monoclinic-phase HfO2 (-111), bare prior to replacing O with 2 F (10.7 per square nanometre), recoil ejection of HfF2 from the surface, outward-normal kick to HfF2 (4× Hf-F surface bonds, Hf at −1.63 Å relative to the highest atom), 1.31 nm² cell area, 0 K, one trajectory, 10.88 eV recoil, fragment comprising the kicked atoms and ligands that remained bound to them, less any that dissociated
functional: r2SCAN molecular dynamics
remark: may be off, as the trajectory didn't conserve energy well
normal kinetic energy of the departing fragment at 179.97 fs: 2.63 eV

Zn at the Σ5 (310)[001] symmetric tilt grain boundary in fcc Ir, substituting for Ir, 4.28 solute atoms per nm²
functional: PBEsol + Landauer transport
remark: the same calculation in r2SCAN missed its lab check on pure metals' clean boundaries; the solute changed the boundary's structure; may not be converged
increase in resistance-area product over the clean boundary: -0.068 fΩ m²
areal resistance: 0.716 fΩ m²
average electron reflection coefficient: 59.6 %
area-normalised Landauer conductance, G/A: 0.8320 ×10¹⁵ S/m²